First-principles data

[DD-RSH-CAM] orthorhombic PZO, point defect Br_{O}, 4f site, 2 × Zr at mean 2.05 Å (remark: this charge state isn't settled): nearest-neighbor Br-Zr distance (charge state +1) = 2.57 Å, bromine displacement from the lattice site in the +1 charge state = 0.09 Å, nearest-neighbor Br-Zr distance (charge state -1) = 2.61 Å, bromine displacement from the lattice site in the -1 charge state = 0.14 Å